RPBE//rev-vdW-DF2 predicts that the reaction HCOOH* → HCO* + OH* on Ir(111) precovered with 2.5 Me-amd per nm² (1.61 nm² cell, Me-amd: N,N'-dimethylacetamidinate) (remark: any barrier to entering the layer is left out) has a transition-state energy relative to the gas-phase reactant of 0.73 eV.
rev-vdW-DF2 gives the surface reaction Rh(MeNC(Me)NMe)(CO)2(a) → Rh(CH3NC(CH3)NCH2)(CO)2(a) + H(a) on Rh(111) with a preadsorbed O density of 10.2 nm⁻² (1.57 nm² cell, Me-amd: N,N'-dimethylacetamidinate) (remark: this method missed its lab check on clean surfaces' barriers; any barrier to entering the layer is left out) a transition-state energy relative to the gas-phase reactant of -1.00 eV.
RPBE//rev-vdW-DF2 gives the reaction HCOOH* → COOH* + H* on Ru(10-15) precovered with 1.2 chd per nm² (1.69 nm² cell, chd: 1,3-cyclohexadiene) (remark: any barrier to entering the layer is left out; the saddle is mainly another motion than the bond's breaking) a transition-state energy relative to the gas-phase reactant of -0.24 eV.
optB88-vdW//rev-vdW-DF2 predicts that the reaction Mo(PhMe)2* → Mo(cyclo[C(CH2)CHCHCHCHCH])(PhMe)* + H* on Mo(110) precovered with 9.1 CO per nm² (1.75 nm² cell) (remark: the same calculation in rev-vdW-DF2 missed its lab check on clean surfaces' barriers; any barrier to entering the layer is left out) has a transition-state energy relative to the gas-phase reactant of -1.58 eV.